Computed values

Crystal	Space group	System	Method	Remark	Result
Mo	Im-3m	randomly placed Ir atoms on Mo sites, 3.0 per 100 lattice sites, atoms at rest, averaged over directions	PBEsol + Kubo-Greenwood	-	residual electrical resistivity 12.2 μΩ-cm; residual resistivity per unit defect concentration 4.1 μΩ cm per % of sites
cubic GaAs	-	(Si$_{\mathrm{As}}$–V$_{\mathrm{As}}$) defect complex, charge +1, spin 1/2, about Cs symmetry, nucleus: Ga with 3 As at 2.40 Å, 4.34 Å from the atom with the most spin, mean of 2 alike	DFT-HSE06	this charge is never the stable one; the isotropic part lacks core polarization	A$_{iso}$(⁶⁹Ga) 18.4 MHz; anisotropic part (A∥ − a$_{iso}$)/2 of the ⁶⁹Ga hyperfine interaction 12.1 MHz
β-Si$_{3}$N$_{4}$(0001) with surface densities of 6.0 nm⁻² for OH and 6.0 nm⁻² for NH	-	ordered monolayer of the aminosilane C11H19NSi (O-H* + R-SiMe2(NMe2) → O-SiMe2R* + HNMe2, R = benzyl), 2 molecules/nm², 1 per cell	optB88-vdW on rev-vdW-DF2 geometries	this kind of calculation missed its lab check; such changes were mostly too negative	coating-induced vacuum level shift without band bending -0.95 eV
cristobalite-like GeSe$_{2}$	I$\bar{4}$2d	Pt$_{\mathrm{i}}$	DD-RSH-CAM	-	d$_{min}$(Pt–Se), q = +2 2.43 angstrom; d$_{min}$(Pt–Se), q = +1 2.49 angstrom; d$_{min}$(Pt–Se), q = 0 2.38 angstrom; d$_{min}$(Pt–Ge), q = -2 2.39 angstrom; d$_{min}$(Pt–Ge), q = -4 2.38 angstrom
gaseous Si(iPr)Cl3	-	name: trichloro(isopropyl)silane	G0W0@ωB97X-D3(BJ)//ωB97X-D3(BJ)	not checked against measurements	ionisation energy of occupied level 14, counted from the highest, degenerate levels grouped 20.1 eV; ionisation energy of occupied level 15, counted from the highest, degenerate levels grouped 22.8 eV; ionisation energy of occupied level 16, counted from the highest, degenerate levels grouped 25.2 eV; ionisation energy of occupied level 17, counted from the highest, degenerate levels grouped 25.3 eV; ionisation energy of occupied level 18, counted from the highest, degenerate levels grouped 26.4 eV
a single Ni adatom on two layers of pseudomorphic Ni on Ru(0001)	-	-	transition-state theory on PBEsol	not checked against measurements; it's partly embedded in the top layer; the added element's arrangement is assumed; the prefactor is assumed, and may be tenfold off	single-path hopping rate in the most favorable direction at 25 °C 6.9e+07 s⁻¹; single-path hopping rate in the most favorable direction at 100 °C 8.6e+08 s⁻¹; single-path hopping rate in the most favorable direction at 250 °C 1.6e+10 s⁻¹; single-path hopping rate in the most favorable direction at 400 °C 9e+10 s⁻¹
MoP	P$\bar{6}$m2	Cd impurity, chemical potentials bounded by the elemental phases or spontaneous vacancy formation, competing compounds not considered	optB86b-vdW on r²SCAN geometries	the same calculation in r2SCAN missed its lab check; this route is in doubt	Mo-rich equilibrium activation enthalpy of diffusion via V_Mo, with its most stable site as the zero of energy 7.08 eV; Q (V_Mo mechanism, equilibrium, P-rich, from the most stable site) 4.49 eV
ordered Mg$_{0.125}$Zn$_{0.875}$Se	F$\bar{4}$3m	Er$_{\mathrm{Mg}}$, chemically ordered alloy, elemental reservoirs (Δμ$_{i}$ = 0 for all species)	rev-vdW-DF2 with HSE06 band edges	the guest's 4f shell is frozen; not checked against measurements	defect formation energy E^f for a mid-gap Fermi level -0.41 eV; q minimizing the formation energy E$_{f}$(q) at E$_{F}$ = E$_{g}$/2 above the VBM 1 e
w-AlN	-	(Zr$_{\mathrm{Al}}$–H$_{\mathrm{i}}$) defect complex, charge -1, spin 1/2, about Cs symmetry, nucleus: H with 2 Al at 1.77 to 1.78 Å and 1 Zr at 1.85 Å, part of the defect, 1.85 Å from the atom with the most spin	PBEsol on HSE06 geometries	-	¹H isotropic hyperfine coupling constant -13.1 MHz; T(¹H) (A∥ = A$_{iso}$ + 2T) -4.82 MHz; net unpaired spin inside the atomic Voronoi polyhedron 0.061 electrons
transition state for protolytic elimination of HCl from RuCl4 + (CH3)3CNH2 to form Ru((CH3)3CNH)Cl3 in the gas phase	-	singlet path	ωB97X-D3(BJ)	-	length of the forming H–Cl bond 1.36 angstrom; MBO(H···Cl) for the bond being formed 0.79
hydroxylated hexagonal La2O3(0001), with 10.0 OH per nm²	-	N atom (in C6H18N3Ta; bonded to 2 C and Ta; N-C 1.44 to 1.45 Å, N-Ta 2.04 Å) of the adsorbed product of the step O-H* + O-Ta(NMe2)4* → (O)2Ta(NMe2)3* + HNMe2 (earlier: Ta(NMe2)5 binds at O-H and loses NMe2 as HNMe2), coverage 0.83 per nm²	r²SCAN on r²SCAN+rVV10 geometries	one of several forms of this termination; the surface is metastable, as it has a lower form; the product may have lower forms; a little less sure, as it converged slowly	final-state Bader charge of N, including the core-hole charge -1.20 e; increase in the adsorbate's Bader electron population with the core hole (an overestimate of the charge transfer) 0.22
HfZrO4	P21	Na on Zr's site, an ordered alloy	G0W0 from r²SCAN + r²SCAN relaxation energies	the host's gap may be too narrow; the carriers probably lie mostly on the host's atoms; not converged with the cell's size; not checked against measurements	(-1/+1) level relative to the valence band maximum 1.10 eV